{"formula": "cubic BaZrO₃", "case": "gap: HSE06, wavelength: 450, height: 90", "xc": "r2SCAN with the gap of HSE06, with independent particles", "n_max at 450 nm": 2.11}
{"formula": "kappa-Ga₂O₃", "sg": "Pna2₁, no. 33", "xc": "r2SCAN with the gap of HSE06, with independent particles", "n_max at 450 nm": 1.95}
{"formula": "Dion–Jacobson perovskite RbSr₂Nb₃O₁₀", "xc": "r2SCAN with the gap of HSE06, with independent particles", "n_max at 450 nm": 2.14}
{"formula": "Ba3MoO6", "sg": "Fm-3m", "case": "gap: G0W0, wavelength: 450, height: 90", "xc": "r2SCAN with the gap of G0W0@r2SCAN, with independent particles", "n_max at 450 nm": 2.19}
{"formula": "ilmenite-type CaSnO₃", "xc": "r2SCAN with the gap of HSE06, with independent particles", "n_max at 450 nm": 1.91}